First-principles data

Crystal; System; Method; Remark; Segregation energy relative to a substitutional site in bulk TiSi2 (negative = favorable segregation) [eV]
Sb on the Si site at the (011) twin boundary in C54 TiSi2; occupying the Si site 1.1 Å away from the GB plane, solute areal density 1/(1.13 nm²), shortest axis a, longest axis c; r²SCAN; not checked against measurements; 0.34